DFT results

## orthorhombic In2ZnGeN4 (No. 31)
r²SCAN+rVV10 results
net magnetic moment μ: 0.00 Bohr magnetons per atom

## rhombohedral W2O3 (No. 167)
r²SCAN+U results
net magnetic moment μ: 1.20 Bohr magnetons per atom

## cubic GaIrW (No. 216)
r²SCAN results
net magnetic moment μ: 0.00 Bohr magnetons per atom

## Sc15Ru20In4Ga (I4/m)
r²SCAN results
remark: the magnetic order is undecided
net magnetic moment μ: 0.08 Bohr magnetons per atom

## trigonal GeNbSbO6 (No. 143)
r²SCAN+rVV10 results
net magnetic moment μ: 0.00 Bohr magnetons per atom

## orthorhombic Mg2Tm5S8 (No. 71)
r²SCAN results
remark: 4f moments left out
net magnetic moment μ: 0.00 Bohr magnetons per atom

## tetragonal VTa2B2 (No. 127)
r²SCAN results
net magnetic moment μ: 0.00 Bohr magnetons per atom

## orthorhombic PbRb2O3 (No. 36)
HSE06+D3 results
net magnetic moment μ: 0.00 Bohr magnetons per atom

## Li3InSn2 (Cmcm)
r²SCAN+rVV10 results
net magnetic moment μ: 0.00 Bohr magnetons per atom

## cubic NiMgP (No. 216)
r²SCAN results
net magnetic moment μ: 0.00 Bohr magnetons per atom

## cubic Be4PtRe (No. 216)
r²SCAN results
remark: the magnetic order is undecided
net magnetic moment μ: 0.06 Bohr magnetons per atom

## triclinic Bi2SiTeO8 (No. 2)
r²SCAN+rVV10 results
net magnetic moment μ: 0.00 Bohr magnetons per atom

## monoclinic Y2BaSi3O10 (No. 11)
HSE results
net magnetic moment μ: 0.00 Bohr magnetons per atom

## tetragonal Sr2AgSc2Ge2VO12 (No. 142)
r²SCAN results
net magnetic moment μ: 0.00 Bohr magnetons per atom

## half-Heusler NiTiSi
r²SCAN results
net magnetic moment μ: 0.00 Bohr magnetons per atom

## BiZrTe3 (R3m)
r²SCAN+D3 results
remark: the magnetic order is undecided
net magnetic moment μ: 0.07 Bohr magnetons per atom